First-principles data

a mean-field microkinetic model on RPBE//rev-vdW-DF2 (worse than guessing on published processes) predicts that thermal ALD of Rh on Rh(111) using Rh(C$_{2}$H$_{4}$)$_{2}$(acac) and NH$_{3}$ (doses: 10 Pa for 2 s then 100 Pa for 10 s, with 5 s purges, acac: acetylacetonate) (remark: this model missed its lab check; the model has no sink for the precursor's carbon, so any that stays limits growth; saturation is unsure, as dense layers rebuild the surface; no growth of Rh; that may be false, as this functional puts deposition too far uphill) has a net GPC (Rh, 100 °C) of 0.00 atoms/nm², a net GPC (Rh, 200 °C) of 0.00 atoms/nm², a net GPC (Rh, 300 °C) of 0.00 atoms/nm² and a net GPC (Rh, 400 °C) of 0.00 atoms/nm². a mean-field microkinetic model on RPBE//rev-vdW-DF2 (worse than guessing on published processes) predicts that thermal ALD of RhSi on Si-terminated MnP-type RhSi(011) (axes b < a < c) from Rh(acac)3, then SiH3CH3 (doses: 10 Pa for 2 s then 100 Pa for 10 s, with 5 s purges, acac: acetylacetonate) (remark: this model missed its lab check; growth from the precursor alone may be false; the model has no sink for the precursor's carbon, so any that stays limits growth; no growth of RhSi; that may be false, as this functional puts deposition too far uphill) has a net GPC (Rh, 300 °C) of 0.00 atoms/nm², a net GPC (Si, 300 °C) of 0.00 atoms/nm², a net GPC (Rh, 400 °C) of 0.00 atoms/nm² and a net GPC (Si, 400 °C) of 0.00 atoms/nm².